Computed values

When silicon dioxide (SiO2) [P6_222] (biaxially strained by -2% in the (0001) plane) is calculated with PET-OMat-S (machine-learned potential), the E_strained − E_unstrained is 5.058 meV per atom and the mean in-plane stress (negative in compression) is -2.875 GPa.
When rock-salt titanium mononitride [Fm-3m] (-3.6% uniaxial strain parallel to [111]) is calculated with GFN1-xTB (tight binding), the E_strained − E_unstrained is 10.15 meV per atom and the σ_uniaxial (tensile > 0) is -10.16 GPa.
When CuAu-ordered GaP0.5As0.5 (biaxially strained by -3% in the (001) plane) is calculated with r2SCAN meta-GGA, the E_strained − E_unstrained is 17.90 meV per atom and the mean in-plane stress (negative in compression) is -4.571 GPa.
When ordered AlAs0.5P0.5 [P-4m2] (uniaxially strained by -1.5% along [110], zero transverse strain) is calculated with GFN1-xTB (tight binding), the E_strained − E_unstrained is 1.490 meV per atom and the σ_uniaxial (tensile > 0) is -1.499 GPa.
When CGeSiSn [P3m1] (under biaxial strain of +2.4% in the (0001) plane, other dimensions fixed) is calculated with r2SCAN meta-GGA, the E_strained − E_unstrained is 16.32 meV per atom and the mean in-plane stress (negative in compression) is 5.516 GPa.
When the silver lead tin selenide Ag2PbSnSe4 [I-4] (strained +1.12% in shear between [110] and [001]) is calculated with DFT (PBE), the E_strained − E_unstrained is 0.004 meV per atom and the shear stress τ is 0.009 GPa.
When ordered HgSe0.4Te0.6 [R3m] (biaxially strained by +3% in the (001) plane) is calculated with SevenNet-l3i5 (machine-learned potential), the E_strained − E_unstrained is 12.71 meV per atom and the mean in-plane stress (negative in compression) is 1.905 GPa.
When ordered Ga0.5Al0.5N [P3m1] (biaxially strained by -2.4% in the (0001) plane) is calculated with DFT-LDA, the E_strained − E_unstrained is 18.95 meV per atom and the mean in-plane stress (negative in compression) is -12.31 GPa.
When the manganese vanadium oxide MnVO4 [Cmcm] (uniaxially strained by +3% along [100], zero transverse strain) is calculated with MACE-MPA-0 (machine-learned potential) (remark: doubtful: it relaxed to a cell whose proportions differ from the given one's by over 8%), the E_strained − E_unstrained is 6.739 meV per atom and the σ_uniaxial (tensile > 0) is 5.551 GPa.
We ran PBE+D3(BJ) on W2S3Se [P-3m1] (+2.4% biaxial strain in the (0001) plane) and found that its E_strained − E_unstrained is 17.51 meV per atom and its mean in-plane stress (negative in compression) is 6.233 GPa.
When PbSeSnTe [P4/mmm] (+1.5% uniaxial strain parallel to [001]) is calculated with PET-OMAD-S (machine-learned potential), the E_strained − E_unstrained is 2.349 meV per atom and the σ_uniaxial (tensile > 0) is 1.634 GPa.
We ran PBE+D4 on AlBIn2N4 [I-4] (biaxially strained by -1% in the (001) plane) and found that its E_strained − E_unstrained is 1.737 meV per atom and its mean in-plane stress (negative in compression) is -2.516 GPa.
We ran PET-OMAD-S (machine-learned potential) on BiLi6P [P-6m2] (biaxially strained by +0.75% in the (0001) plane) and found that its E_strained − E_unstrained is 0.578 meV per atom and its mean in-plane stress (negative in compression) is 0.697 GPa.
We ran PET-OMat-S+D3(BJ) (machine-learned potential) on VAsO5 [Pmn21] (-2.25% biaxial strain in the (001) plane, other dimensions held) and found that its E_strained − E_unstrained is 5.166 meV per atom and its mean in-plane stress (negative in compression) is -2.916 GPa.
When ordered W0.5Mo0.5O3 [P4mm] (biaxially strained by +0.75% in the (001) plane) is calculated with PET-MAD-S 1.6 (machine-learned potential), the E_strained − E_unstrained is 1.796 meV per atom and the mean in-plane stress (negative in compression) is 2.732 GPa.
We ran PET-OMAD-S (machine-learned potential) on AsSbSnZn [R3m] (+2% uniaxial strain parallel to [1-100]) and found that its E_strained − E_unstrained is 2.332 meV per atom and its σ_uniaxial (tensile > 0) is 1.360 GPa.